{"compound": "Ag-In compound Ag3In", "space_group": "P6_3/mmc, No. 194", "system": "Zn substituting for In (ZnIn), site fraction 1/6", "method": "HSE06", "near-Fermi-level density of states (DOS, window half-width ≈ 0.4 eV) [states/eV per atom]": 0.277}
{"compound": "Nb5W4Mo", "space_group": "P4/mmm", "system": "(110) surface, 6.8 Å film", "method": "HSE06", "computed band gap [eV]": 0.00}
{"compound": "Rh-Zn-Sn compound Rh2ZnSn4", "space_group": "R-3m, No. 166", "method": "HSE06", "remark": "doubtful: it includes the strain energy of another functional's geometry", "E_form [eV atom⁻¹]": -0.43}
{"compound": "Au3InBi2", "space_group": "C2/m", "system": "Mg substituting for In, 1 in 6", "method": "vdW-DF3-opt2", "remark": "doubtful: it includes the strain energy of another functional's geometry", "energy of substitution [eV]": -0.45}